First-principles data

crystal, symmetry, case, method, remark, result, observed
o-hafnium oxide, "Pca21, no. 29", nearest-neighbor Y_Hf–Ta_Hf pair, HSE06, -, metastable (2-/-) charge transition level above the VBM 5.41 eV; metastable (2-/-) charge transition level below the CBM 0.68 eV, -
BeO, P42/mnm, "interstitial Li, in the growth that favours it most", r2SCAN with HSE06 band edges, -, defect formation energy at mid-gap 1.44 eV, -
tellurium-I, -, Li_i defect, r2SCAN+rVV10 with HSE06 band edges, -, (0/+) charge transition level above the VBM 0.60 eV; (0/+) charge transition level below the CBM 0.00 eV, -
Ca4Bi0.467As1.533O, I4/mmm, random alloy, r2SCAN+rVV10, -, volume per atom 23 Å³ per atom, -
10H-zinc sulfide, "P63mc, no. 186", "Cu_Zn defect, Wyck. 2b, frac. coords. 1/3 2/3 0.4", r2SCAN with HSE06 band edges, -, "ZPL of the conduction-band-to-defect transition (initial charge state 0) 2.19 eV; dFC (electron capture, initial charge state 0) 0.23 eV; mean energy of the phonons coupled to electron capture by a center of charge 0 34 meV; lower bound to the Huang-Rhys S factor for electron capture at a centre in charge state 0 6.7; classical barrier height Eb for radiationless electron capture at defect charge 0 4.16 eV; emission peak energy for radiative electron capture in charge state 0 1.96 eV", -
PuSnBr6, "C2/m, no. 12", -, r2SCAN+rVV10, -, net magnetization 0.0 μ_B/atom, -
ZrTiNi2Cu2Al2, "P-4m2, no. 115", "(101) surface, terminated by half a plane of Cu, with ZrTi beneath and, on the other side, terminated by half a plane of Cu, with Cu and 2 Al beneath", r2SCAN, -, mean surface excess energy per unit area 2.10 J/m²; azimuthally averaged mean surface stress (tensile > 0) 2.9 N/m, -
HgCdO2, "R-3m, no. 166", "Er_Hg defect, chemical potentials set by the host's decomposition products", r2SCAN with HSE06 band edges, -, defect formation energy at mid-gap 4.08 eV, -
BaSi7P10, "P1, no. 1", "V_Si defect, crystallographic site 1a located at 0.49, 0.64, 0.52", r2SCAN with HSE06 band edges, further charges may be stable, PL band width W(300 K) for hole capture by the -2 state 0.26 eV, -
Ag2GaAlSe4, "I-4, no. 82", "(101) surface, Se-terminated, with Al beneath, from the bulk band edges", r2SCAN+rVV10, -, ionisation energy 5.9 eV, -
C7H9BrCuN, "C2/c, no. 15", "(100) surface, terminated by 2 H, with 2 H and 2 C beneath, from the bulk band edges", r2SCAN+rVV10, -, ionisation energy 4.1 eV, -
Sr5Co2N4, "P4/ncc, no. 130", "(001) surface, terminated by 4 Sr, with 4 N beneath", r2SCAN, "The ionisation energy lies outside the usual range, so it may be wrong", E_CBM − ESS (lowest unoccupied surface state) 0.30 eV; mean tensile surface stress (τ11 + τ22)/2 1.5 N/m, -
IGZO (InGaZnO4), "P2/m, no. 10", "nearest-neighbor N_O–F_O pair, long-range-ordered alloy", PBE0, -, (+/3+) charge transition level above the VBM 0.87 eV; (0/+) charge transition level above the VBM 1.93 eV, -
TlAuSe6, "P-1, no. 2", -, r2SCAN+rVV10, -, energy above the hull (EAH) 82 meV per atom; cohesive energy Ec 2.84 eV per atom; volumetric mass density 6.40 g/cm3; formation enthalpy with spin-orbit coupling -0.022 eV per atom, -
LaIrSi3, I4mm, "neutral La vacancy, La-rich", r2SCAN, -, formation energy without structural relaxation 4.96 eV; change in total magnetic moment 0.0 Bohr magnetons, -
Li4SeO5, "C2/c, no. 15", "Ca_Li defect, Wyckoff position 8f (0.11, 0.17, 0.44), at the chemical potential limit most favorable to the defect", r2SCAN with HSE06 band edges, further charges may be stable, defect formation energy at mid-gap 1.76 eV, -
manganese(III) sulfide (Mn2S3), "R-3, no. 148", "(0001) surface, terminated by half a plane of Mn, with 3 S beneath", r2SCAN, -, mean tensile surface stress (τ11 + τ22)/2 -0.1 N/m, -
HfRh4Zn2Ga, "P4/mmm, no. 123", "(001) surface, terminated by half a plane of ZnGa, with 2 Rh beneath", r2SCAN, -, outward displacement of the outermost Zn atoms relative to the slab centre -0.07 Å; outward displacement of the outermost Ga atoms relative to the slab centre -0.40 Å, -
YZrAs, I4/mmm, "(101) surface, ending in Y over Zr and, on the other side, ending in As over Zr", r2SCAN, -, mean surface excess energy per unit area 1.42 J/m²; azimuthally averaged mean surface stress (tensile > 0) 1.9 N/m, -
V3Ge0.5Ga0.5, "Pm-3n, no. 223", random-alloy phase, r2SCAN, -, volume per atom 14 Å³ per atom, -
YPtAl2, Cmcm, "(010) surface, ending in Y over 2 Al", r2SCAN, -, surface formation energy 1.5 J/m², -
Mg(NH3)2Cl2, C2/m, O on N's site, HSE06, "The perfect crystal gains by a distortion that a defect or a carrier set off in another calculation, so it is probably unstable at 0 K, and these numbers are for the undistorted form", (-/+) charge transition level above the VBM 3.67 eV; (-/+) charge transition level below the CBM 2.71 eV, -
Ga2AlN3, "Imm2, no. 44", "V_N defect, 4d site at (0, 0.16, 0.76)", r2SCAN with HSE06 band edges, -, number of unpaired electrons per defect of charge +3 0.00; number of unpaired electrons per defect of charge +2 1; number of unpaired electrons per defect of charge +1 0.00; number of unpaired electrons per defect of charge 0 1; number of unpaired electrons per defect of charge -1 0.00, -
Y2Ni12As7, "P-6, no. 174", "(11-20) surface, terminated by NiAs (out of Ni2As), with NiAs beneath", r2SCAN, -, workfunction 4.5 eV, -
tungsten diselenide (WSe2), -, "migration of the H interstitial, bulk 2H, q = +1", HSE06, this method missed its lab check, migration barrier in the (0 0 1) plane 1.05 eV, -
Mo6Fe7, R-3m, "(01-12) surface, ending in Mo2Fe2 over Fe, Mo, Fe, Mo, Fe, Mo2Fe2 and MoFe2", r2SCAN, -, local magnetic moment of the topmost Fe atoms 2.98 Bohr magnetons, -
Al2Ge2O7, "C2/c, no. 15", H_i defect, DD-RSH-CAM, -, (-/+) charge transition level above the VBM 6.26 eV; (-/+) charge transition level below the CBM 1.68 eV, -
beta-tellurium trioxide, -, "(0001) surface, terminated by half a plane of O, with Te beneath", r2SCAN, -, mean surface excess energy per unit area 1.75 J/m²; E − E_VBM of occupied surface states 1.70 eV; azimuthally averaged mean surface stress (tensile > 0) 0.2 N/m, -
hexagonal palladium monotelluride, -, -, r2SCAN, -, calculated Eg^SOC 0.00 eV, "band gap 0 eV (NiAs type, a metal, no gap)"
rock-salt niobium carbide, "Fm-3m, no. 225", "(110) surface, terminated by half a plane of NbC, with NbC beneath", r2SCAN, -, surface formation energy 2.3 J/m², NbC (Fm-3m): mean surface energy 2.35 J/m²
SrMgSi2P4, "I-4, no. 82", "(100) surface, P-terminated, with P and SrMgSi2 beneath, from the bulk band edges", HSE06, -, conduction band minimum below the vacuum level 4.0 eV, -
HfZr3C4, "Pm-3m, no. 221", "(210) surface, Zr2C2-terminated, with HfZrC2 beneath and, on the other side, HfZrC2-terminated, with Zr2C2 beneath", r2SCAN, -, mean surface excess energy per unit area 2.64 J/m²; azimuthally averaged mean surface stress (tensile > 0) 1.1 N/m, -